Simulation summary

[LDA] MgCdHgTe3 in Cm, (010)-oriented surface, 6.9 Å thick layer: valence band maximum below the vacuum level = 5.47 eV
[HISS] LaO2 in Amm2, (010)-oriented surface, 3.7 Å thick layer: valence band maximum below the vacuum level = 5.32 eV
[LDA] Zr2Sn2S7Se in Pm, two-dimensional (2D) nanosheet, 2 layers thick (remark: doubtful): valence band maximum below the vacuum level = 6.57 eV
[r2SCAN] CaMgTaN3 in P2_1/m, (001)-oriented surface, 7.7 Å thick layer: valence band maximum below the vacuum level = 5.01 eV
[PBEsol] YAgS2 in P3m1, (11-20)-oriented surface, 10.0 Å thick layer: valence band maximum below the vacuum level = 5.07 eV
[r2SCAN] K2HgCl4 in C2/m, (010) surface, 10.4 Å film: valence band maximum below the vacuum level = 7.34 eV
[mBEEF] chalcopyrite GaAlAs2 in I-42d, (110) surface, 10.0 Å film: valence band maximum below the vacuum level = 5.59 eV
[r2SCAN] YInSe3 in P2_1/m, (010)-oriented surface, 8.3 Å thick layer: valence band maximum below the vacuum level = 6.02 eV